r2SCAN meta-GGA predicts that ZrO2:Sc (Pca2₁, 12.5% cation-site substitution, 3.12% of O sites vacant for charge balance) (fully relaxed, single Zr28Sc4O62 SQS) (remark: the polar phase is strongly distorted) has a mean static dielectric constant at fixed strain of 30.2, an ε_11^S (static, a = long axis) of 21.6, an ε_b at fixed strain (static) of 27.8 and an ε_33^S (static, polar axis c) of 41.4.